| Crystal | Space group | System | Method | Result |
|---|---|---|---|---|
| MnP-type FeAs | Pnma | (100) surface, ending in As over As | DFT-r2SCAN | workfunction 5.11 eV |
| Cu₂HgGeSe₂S₂ | C2, no. 5 | vacancy on the germanium sublattice, optimal growth conditions for forming the defect | r2SCAN with HSE06 band edges | energy of formation for net charge +2 with the electron chemical potential at the VBM 2.40 eV; energy of formation for net charge +1 with the electron chemical potential at the VBM 2.88 eV; energy of formation for net charge 0 with the electron chemical potential at the VBM 2.95 eV |
| beta-Sr₂CrO₄ | - | (100) surface plane, terminated by O over Sr (out of SrO) and SrO and, on the other side, terminated by O (out of SrO) over Sr, SrO₂, Cr, O, O, Cr, SrO₂, O, Sr, SrO, SrO, O, Cr, O, O and CrO | r2SCAN+U | avg. surface energy γs 0.92 J/m²; height of occupied surface states above the valence-band maximum (VBM) 0.21 eV; isotropic part of the mean tensile surface stress 0.3 N/m |
| Zr₂V₂C₃ | C2/m, no. 12 | V–Zr antisite pair, charge: 0 | DFT-r2SCAN | energy required to interchange two atoms on nearby lattice sites 2.05 eV |